Within optB88-vdW//r²SCAN+rVV10, dimethylbis(methylcyclopentadienyl)hafnium adsorbed on TiN(100) (clean surface) (1.78 nm² cell) (remark: not checked against measurements) is found to have an E_ads of the molecule (negative = bound) of -1.21 eV.
The reaction [C2H5O]* + Hf(NEtMe)4 → NEtMe* + [C2H5O]Hf(NEtMe)3 (Hf(NEtMe)4 = tetrakis(ethylmethylamido)hafnium) at a full inhibitor layer of ethanol (bound by EtOH + OH* → C2H5O* + H2O; 5.9 per nm²) on amorphous HfO2 with 6.7 OH per nm² (1.19 nm² cell) was studied in rev-vdW-DF2//r²SCAN+rVV10 (remark: not checked against measurements; crowded by its periodic images; from a constrained structure, not a true saddle; one patch of a glass that a learned potential made), where its ΔE‡ (from the adsorbed state) equals 3.06 eV.
Within r²SCAN+rVV10, the reaction Hf(NMe2)4 → C8H23HfN4* + H* (by C-H scission; Hf(NMe2)4 = tetrakis(dimethylamido)hafnium) at a full inhibitor layer of CF3C2H4SH (bound by CF3C2H4SH → C3H4SF3* + ½ H2; 5.7 per nm²), less one molecule per cell, on Ru (0001), bare (1.57 nm² cell) (remark: not checked against measurements; a product has no bond to the surface, and might desorb; the reference layer relaxed to a lower form) is found to have an energy change of reaction from isolated reactants to adsorbed products of 0.26 eV.
MoO2Cl2 adsorbed on a full inhibitor layer of (dimethylamino)dimethyl(3,3,3-trifluoropropyl)silane (bound by SiMe2(C2H4CF3)(NMe2) + H* → SiC5H10F3* + C2H7N; 2.1 per nm²) on a-SiO2 slab with 4.1 surface OH per nm² (1.45 nm² cell) was studied in r²SCAN+rVV10 (remark: not checked against measurements; one patch of a glass that a learned potential made; the slab has a lower form), where its E_ads of the molecule (negative = bound) equals -0.55 eV.
Within transition-state theory on r²SCAN+rVV10, the reaction [C6H5N]H* + HfCp(OMe)3 → [C6H5N]Hf(C5H5)(OMe)2* + MeOH (HfCp(OMe)3 = (cyclopentadienyl)trimethoxohafnium) at a full inhibitor layer of aniline (bound by aniline → C6H6N* + ½ H2; 5.4 per nm²), less one molecule per cell, on Cu (111), bare (1.48 nm² cell, gas at 10 Pa) (remark: not checked against measurements; with estimated vibrations) is found to have a base-10 logarithm of the per-site net rate in s⁻¹ at 150 °C, assuming no competing reactions of -29.5, a base-10 logarithm of the per-site net rate in s⁻¹ at 250 °C, assuming no competing reactions of -24.0 and a base-10 logarithm of the per-site net rate in s⁻¹ at 350 °C, assuming no competing reactions of -20.5.
Within transition-state theory on rev-vdW-DF2//r²SCAN+rVV10, MoOF4 adsorbed on a full inhibitor layer of butanethiol (bound by BuSH → C4H9S* + ½ H2; 6.1 per nm²) on W (110), bare (1.48 nm² cell) (remark: not checked against measurements; the adsorbed precursor is ionized, so this holds only at about one per cell; with estimated vibrations) is found to have an E_a(molecular desorption, 400 °C) in the Arrhenius rate law of 0.91 eV, a base-10 logarithm of the rate constant for desorption of the intact molecule in s⁻¹ at 250 °C of 7.1, a base-10 logarithm of the rate constant for desorption of the intact molecule in s⁻¹ at 400 °C of 9.1 and a base-10 logarithm of the rate constant for desorption of the intact molecule in s⁻¹ at 550 °C of 10.3.
Within transition-state theory on rev-vdW-DF2//r²SCAN+rVV10, the reaction Hf(OiPr)4 → C12H27HfO4* + H* (by C-H scission, with the H going to the surface's N; Hf(OiPr)4 = tetraisopropoxohafnium) on clean distorted cubic-phase TaN(100) (1.54 nm² cell, gas at 10 Pa) (remark: this method missed its lab check on sticking probabilities; a structure isn't fully relaxed; its electronic state is in doubt; the ideal slab's distortion is peculiar to this cell; the product can fall back, so it assumes a further step that takes 1 s; with estimated vibrations) is found to have a base-10 logarithm of the per-site net rate in s⁻¹ at 150 °C, assuming no competing reactions of -9.8, a base-10 logarithm of the per-site net rate in s⁻¹ at 250 °C, assuming no competing reactions of -8.1, a base-10 logarithm of the per-site net rate in s⁻¹ at 350 °C, assuming no competing reactions of -6.9 and a base-10 logarithm of the per-site net rate in s⁻¹ at 450 °C, assuming no competing reactions of -6.1.
The reaction [C2H4S2]H* + Hf(NMe2)4 → [C2H4S2]Hf(NMe2)3* + HNMe2 (Hf(NMe2)4 = tetrakis(dimethylamido)hafnium) at a full inhibitor layer of 1,2-ethanedithiol (bound by ethanedithiol + NH2* → C2H5S2* + NH3; 3.4 per nm²) on amorphous Si3N4 with 4.3 NH2 and 4.3 NH per nm² (1.16 nm² cell) was studied in rev-vdW-DF2//r²SCAN+rVV10 (remark: not checked against measurements; its edge-sharing tetrahedra may be unusually reactive; one patch of a glass that a learned potential made; the reference layer relaxed to a lower form; the slab has a lower form; the top may be a constrained point on the way into the layer), where its apparent barrier (transition state vs. separated reactants) equals -0.53 eV and its ΔE‡ (from the adsorbed state) equals 0.18 eV.